Q: What does DD-PBE0 on HSE06 geometries give for the V<sub>In</sub> defect in monoclinic IGZO (InGaZnO<sub>4</sub>) in P2/m, monoclinic (Ga and Zn ordered in rows, charge -2, spin 1/2, on the In site with 6 O at a mean 2.19 Å, about Cs symmetry, nucleus: Ga with 5 O at 1.86 to 2.21 Å, 4.62 Å from the atom with the most spin, mean of 2 alike) (remark: the isotropic part lacks core polarization)?
A: The gallium-69 contact hyperfine constant is -2.70 MHz and the ⁶⁹Ga anisotropic hyperfine parameter b (A∥ = a + 2b) is 0.25 MHz.

Q: What does r²SCAN on HSE06 geometries give for F on O's site next to a vacancy of Ga in beta-Ga2O3 in C2/m (charge +1, spin 3/2, on the Ga site with 4 O at a mean 1.84 Å and the O site with 3 Ga at a mean 1.91 Å, about Cs symmetry, nucleus: Ga with 6 O at 1.93 to 2.07 Å, 1.99 Å from the atom with the most spin, mean of 2 alike) (remark: the ground state is unsure; the isotropic part lacks core polarization; in a test radical the isotropic part was over 25% off the all-electron value)?
A: The gallium-69 contact hyperfine constant is -25.0 MHz and the ⁶⁹Ga anisotropic hyperfine parameter b (A∥ = a + 2b) is -0.25 MHz.

Q: What does DD-PBE0 on HSE06 geometries give for the H<sub>i</sub>-Fe<sub>Ga</sub> associate in alpha-gallium nitride (charge +1, spin 5/2, about C3v symmetry, nucleus: Ga with 4 N at 1.93 to 2.08 Å, 4.29 Å from the atom with the most spin) (remark: the isotropic part lacks core polarization)?
A: The gallium-69 contact hyperfine constant is 12.7 MHz and the ⁶⁹Ga anisotropic hyperfine parameter b (A∥ = a + 2b) is 2.24 MHz.